Crystal & Space group & Theory & Remark & Magnetization M [μB per atom] \\
\hline
neodymium nickel germanide (NdNiGe) & No. 109 & PBEsol & 4f moments left out & 0.00 \\